DFT results

CaGaIrZn in Amm2, 193Ir Mössbauer spectroscopy by r²SCAN -> ⟨δ⟩ relative to Ir metal 0.91 mm/s
Nb3PbS6 in P63/mcm by r²SCAN -> bulk resistivity times mean free path along the axis where the product is largest 732 ×10⁻¹⁶ Ω m²
CoFeGe2Sr in I-4m2 by r²SCAN -> principal component of the electric field gradient at the cobalt site -1.62 ×10²¹ V/m², EFG asymmetry (Co) 0.94, Co quadrupolar coupling constant C_Q (absolute value) 16.4 MHz, highest zero-field quadrupole resonance frequency of the Co nuclei 3.19 MHz, principal component of the electric field gradient at the germanium site 12.0 ×10²¹ V/m², EFG asymmetry (Ge) 0.36
ytterbium(III) bromide in R-3 by r²SCAN+rVV10 -> conduction-band density-of-states effective mass 8.3 m₀, N_c at 300 K 6e+20 cm^-3, E(next same-spin CB) − E(lowest CB) 4.40 eV, hole effective mass 2.5 m₀, hole DOS effective mass 4.2 m₀, hole effective density of states (Nv) at 300 K 2.1e+20 cm^-3